Calculated properties

formula & case & theory & remark & result \\
\hline
β-Si3N4(0001) with 6.0 F and 6.0 NH per nm² & recoil ejection of NH from the surface, outward momentum normal to the surface imparted to the entire NH moiety, attached via 2 N–Si bonds with its N lying 1.32 Å beneath the topmost atom, 1.50 nm² simulation cell, 0 K & r²SCAN & on a coarse k-mesh that may miss the band edges & calculated band gap of the slab (before the kick) 4.95 eV \\
Si(100)-2×1 surface with one NH$_2$ and one H per dimer and all NH$_2$ groups aligned on one side of the row & reaction N-H* + SiH(NMe2)3 → N-SiH(NMe2)2* + HNMe2 (first ligand exchange), A$_{cell}$ = 1.18 nm² & HSE06-D3(BJ)//r²SCAN+rVV10 & not checked against measurements & adsorption energy before reaction (negative if bound) -0.68 eV; reaction energy (from the separated reactants to the separated products) -0.55 eV; reaction energy (from the separated reactants to the separated products, at the best site found) -0.59 eV; reaction energy (from the separated reactants to the adsorbed products, before desorption) -0.86 eV; desorption energy of the gaseous product 0.31 eV \\
gaseous HfCl3(OMe)⁺ & doublet, cation of: trichloro(methoxo)hafnium & ωB97X-D3(BJ) & - & Hirshfeld charge on the Hf atom 0.82 e; Hirshfeld charge on each Cl atom -0.08 e; Hirshfeld charge on the methoxo ligand 0.42 e; Hirshfeld spin population on the Hf atom 0.01; Hirshfeld spin population on each Cl atom 0.02; Hirshfeld spin population on the methoxo ligand 0.95 \\
CNH adsorbed on C-precovered Rh(111) with 4.0 C atoms per nm² & slab cell with a surface area of 1.01 nm² & rev-vdW-DF2 & - & shortest bond from adsorbate C to surface Rh 2.05 Å; C-N bond length within the adsorbate 1.23 Å; N-H bond length within the adsorbate 1.02 Å \\